{"compound": "MgNiAu6", "space_group": "P4/mmm", "system": "Ag substituting for Ni, 1 in 4", "method": "HSE06", "electronic DOS in a window of about ±0.4 eV centered on the Fermi energy [states/eV per atom]": 0.288}
{"compound": "Al1 Au1 S2(001) slab", "space_group": "C2/c", "system": "11.7 Å thick", "method": "mTASK", "calculated band gap [eV]": 2.96}
{"compound": "Ge1 Hf2", "space_group": "I4/mcm", "system": "indium on the germanium site (In_Ge), 1-in-8 replacement", "method": "PBEsol+SOC", "electronic DOS in a window of about ±0.4 eV centered on the Fermi energy [states/eV per atom]": 0.529}
{"compound": "Ge1 Pd2 Sc2(100) slab", "space_group": "C2/c", "system": "8.5 Å thick", "method": "HSE06", "work function [eV]": 3.10}
{"compound": "PdAg", "space_group": "P-6m2", "system": "(11-20) surface, 4.2 Å film", "method": "optB88-vdW", "electronic DOS in a window of about ±0.2 eV centered on the Fermi energy [states/eV per atom]": 0.850}
{"compound": "At6 Cs2 Po1(111) slab", "space_group": "Fm-3m", "system": "6.9 Å thick", "method": "HISS", "calculated band gap [eV]": 2.39}
{"compound": "SmCoGe", "space_group": "Pnma", "system": "(100) surface, 10.9 Å film", "method": "MACE-MPA-0 (machine-learned potential)", "γ_surf [J/m²]": 1.39}
{"compound": "ordered Sn0.25Si0.25Ge0.5", "space_group": "P-4m2", "method": "HSE06", "calculated largest spacing between adjacent energy levels near the Fermi level [eV]": 0.294, "calculated energy gap between occupied and unoccupied states [eV]": 0.294}
{"compound": "Hf3 S3 Se2 Te1", "space_group": "Cm", "method": "LDA", "electronic DOS in a window of about ±0.2 eV centered on the Fermi energy [states/eV per atom]": 0.098}
{"compound": "Hf1 Ru1 Si1", "space_group": "Pnma", "method": "PET-OMAD-S (machine-learned potential)", "volume [A^3/atom]": 15.5}
{"compound": "HfTi2C2N", "space_group": "P3m1", "system": "neutral N-on-C antisite (next to 6 Ti), 54-atom cell, from the pure elements", "method": "PBEsol", "energy of formation [eV]": -1.91}
{"compound": "As1 Ge1 La4 S2", "space_group": "P2/m", "method": "LDA", "electronic DOS in a window of about ±0.4 eV centered on the Fermi energy [states/eV per atom]": 0.284}